Calculated properties

## α-gallium nitride, F(N) defect, charge +1, spin 1/2, about Cs symmetry, nucleus: F with 3 Ga at 2.05 to 2.07 Å, part of the defect, 2.67 Å from the atom with the most spin
DD-PBE0 on HSE06 geometries results
remark: this charge is never the stable one
¹⁹F isotropic hyperfine interaction A_iso: 1528 MHz
axial component b of the fluorine-19 hyperfine interaction (A∥ = a_iso + 2b): 86.7 MHz
integrated spin magnetization in the atom's Voronoi volume: 0.134 electrons

## a stack of Al2O3 on Ga-terminated GaSb(001), interface 1, the upper cation-terminated (001) face of GaSb against Al2O3
DFT-r2SCAN results
remark: one small model of the interface; the same calculation in HSE06 missed its lab check
VBM difference, GaSb minus amorphous Al2O3: 2.42 eV
CB offset for electrons in GaSb at the barrier of amorphous Al2O3, E_C(a-Al2O3) − E_C(GaSb): 1.75 eV

## reaction IrFCl2(g) + e⁻ → IrCl2(g) + F⁻(g)
r²SCAN-D4//ωB97X-D3(BJ) results
remark: not checked against measurements
minimum energy thermochemically required for the reaction at 0 K: 0.17 eV

## an adlayer of C6H6 on Ru(10-15), 1.35 nm² cell
rev-vdW-DF2 results
WF at 0.7 per nm²: 4.38 eV
mean Bader charge per adsorbate at 0.7 per nm²: -0.32 e
WF at 1.5 per nm²: 3.98 eV
mean Bader charge per adsorbate at 1.5 per nm²: -0.39 e
WF at 2.2 per nm²: 3.72 eV
mean Bader charge per adsorbate at 2.2 per nm²: -0.50 e